Calculated properties

When Sn₃Si₅ (space group Amm2, #38) is calculated with LDA, the formation energy from the elements is 0.14 eV/atom.
We ran r2SCAN on NbMoRu₆ (space group P4/mmm, #123) and found that its formation energy from the elements is -0.08 eV/atom.